| crystal | space group | method | remark | result |
|---|---|---|---|---|
| InAuSn₈ | C222 | SevenNet-0 (machine-learned potential) | doubtful: it relaxed to a cell whose proportions differ from the given one's by over 8% | highest Gamma-point phonon wavenumber of the calculated cell 111.7 cm^-1 |
| ZnCd3Se4 | P-43m | Stillinger-Weber (force field) | - | highest Gamma-point phonon wavenumber of the calculated cell 297.4 cm^-1; ΔE_mix vs. F4̄3m CdSe and F4̄3m ZnSe 11.02 meV atom⁻¹ |
| Li₄TeSeO₈ | Amm2 | SevenNet-0 (machine-learned potential) | - | highest Gamma-point phonon wavenumber of the calculated cell 801.1 cm^-1; ΔE_mix vs. Cmcm Li₂SeO₄ and Cmcm Li₂TeO₄ 7.094 meV atom⁻¹ |
| fluorite-type BaCl₂ | - | GGA-PBEsol | - | highest Gamma-point phonon wavenumber of the calculated cell 190.2 cm^-1 |